First-principles data

## amorphous indium zinc oxide with an atomic In:Zn ratio of 5:1, In atom (bonded to 5 O; 2.50 Å from the defect) at an O vacancy holding two H (charge 0; as two H on metals; the missing O was bonded to 3 In; nearest metals In at 1.8 Å, In at 2.3 Å, In at 2.4 Å, In at 3.1 Å and In at 3.3 Å)
r2SCAN meta-GGA results
remark: such values missed their lab check, which had only other elements; a learned potential made the glass
¹¹⁵In nuclear quadrupole coupling constant (C_Q): -169 MHz
asymmetry η$_{Q}$ of the quadrupole coupling tensor: 0.29

## amorphous In-Ga oxide (In:Ga = 2:1), In atom (bonded to 5 O and 1 H; to 6 O without the defect; 2.03 Å from the defect) at an O vacancy holding one H (charge +1; as H on metal; the missing O was bonded to 2 In and 1 Ga; nearest metals Ga at 1.9 Å, In at 2.1 Å, In at 2.4 Å, Ga at 3.0 Å and In at 3.1 Å)
HSE06 on r2SCAN geometries results
remark: such values missed their lab check, which had only other elements; a learned potential made the glass
¹¹⁵In nuclear quadrupole coupling constant (C_Q): 191 MHz